| formula | space group | case | functional | remark | substitution energy [eV] |
|---|---|---|---|---|---|
| ordered AlP0.4As0.4Sb0.2 | #8 | phosphorus-site tellurium (Te_P) (site 1 of 2), 1/10 substitution | r2SCAN+D3(BJ)-ATM | - | 1.51 |
| Ag1 Au1 Br4 Cl2 Cs2 | #139 | chlorine-site iodine (I_Cl), 1/8 substitution | vdW-DF3-opt1 | doubtful: it includes the strain energy of another functional's geometry | 0.53 |
| MgTiFe4 intermetallic | #216 | magnesium-site silver (Ag_Mg), 1/4 substitution | DFT (LDA) | doubtful: it includes the strain energy of another functional's geometry | 0.81 |
| TiRhZn intermetallic | #164 | titanium-site hafnium (Hf_Ti), 1/12 substitution | MACE-MPA-0 (machine-learned potential) | - | -0.05 |